First-principles data

Compound; Space group; Case; Theory; Result
orthorhombic Sc3AlN4; #47; (100)-plane biaxial strain: +1.5%; r²SCAN; "strain energy per atom 7.216 meV/atom; ⟨σ∥⟩ (tension positive) 7.390 GPa"
monoclinic ZrTiGe4O12; #5; +3.6% [001]/[010] shear strain; rigid-ion Morse (force field); "strain energy per atom 3.320 meV/atom; shear stress σs 2.183 GPa"